{"formula": "rhombohedral InAl4N2P3", "sg": "R3m", "case": "-1% biaxial strain in the (0001) plane", "xc": "r²SCAN", "energy relative to the unstrained cell [meV/atom]": 2.563, "mean in-plane stress, positive in tension [GPa]": -2.309}